* tetragonal Al2LaO6Y (space group I-42m), -3.6% [100] uniaxial strain: DFT (PBE) conduction-band effective mass 0.62 m_e